Computed values

Crystal & Symmetry & Case & Method & Remark & Result \\
\hline
MgZrCuAg & F$\bar{4}$3m, no. 216 & - & TPSS & - & calculated electronic band gap 0.00 eV \\
strontium dioxide & Immm, no. 71 & external pressure of 7.5 GPa & optB88-vdW & - & calculated minimum vertical band gap 2.089 eV \\
CaLaCoGa & F$\bar{4}$3m, no. 216 & - & PET-OMat-S (machine-learned potential) & not the ground state & longitudinal sound velocity v$_{l}$ (polycrystalline) 3.666 km s⁻¹; polycrystalline shear wave velocity 1.988 km s⁻¹; θ$_{D}$ from the mean sound velocity 229.4 K \\
L12 Mn$_{3}$Ge & Pm$\bar{3}$m, no. 221 & - & PET-OMat-S (machine-learned potential) & - & lowest zone-center optical phonon frequency (negative if imaginary) 200.1 cm^-1 \\
HfAuAl & F$\bar{4}$3m, no. 216 & +1% (001) biaxial strain & PBEsol & - & energy difference ΔE with respect to the unstrained lattice 2.303 meV/atom; mean biaxial stress (tension positive) 1.959 GPa \\
MoVB$_{4}$ & P6/mmm, no. 191 & - & r2SCAN & - & mean atomic volume 8.2 Å^3/atom \\
Mg2CuGaS4 & I-42m & - & MS2 & - & mean atomic volume 20.7 Å^3/atom \\
MgCdInBi & Pmmm, no. 47 & -2.4% strain along [001], no Poisson relaxation & MACE-MPA-0 (machine-learned potential) & doubtful: it relaxed to a cell whose proportions differ from the given one's by over 8% & energy difference ΔE with respect to the unstrained lattice 2.510 meV/atom; σ (uniaxial, tension positive) -1.301 GPa \\
RbKCaSnO$_{4}$ & P2/m, no. 10 & +3% (001) biaxial strain, out-of-plane dimension fixed & PET-OMat-S (machine-learned potential) & - & energy difference ΔE with respect to the unstrained lattice 16.60 meV/atom; mean biaxial stress (tension positive) 5.203 GPa \\
BaCdBO$_{3}$F & P$\bar{6}$, no. 174 & - & r2SCAN+D3(BJ)-ATM & - & ε$_{s}$ 13.4 \\
Mn$_{2}$FeGe & F$\bar{4}$3m, no. 216 & - & MACE-MPA-0 (machine-learned potential) & - & longitudinal sound velocity v$_{l}$ (polycrystalline) 5.264 km s⁻¹; polycrystalline shear wave velocity 2.903 km s⁻¹; θ$_{D}$ from the mean sound velocity 422.6 K \\
Cs2Be2Br3Cl3 & P1 & - & optPBE-vdW & - & electron band mass 0.38 m_0 \\